DFT results

Task: estimate the HSE06-D3(BJ)//r²SCAN+rVV10 result for a neutral Mg atom on Ga's site in H-terminated GaN(0001)-(2×2) with N adatoms (A = 1.05 nm² per surface cell) (remark: r2SCAN+rVV10 missed its lab check; the polar slab has an unscreened field).
Answer: total-energy difference E3 − E5 for segregation from the fifth to the third atomic layer -0.54 eV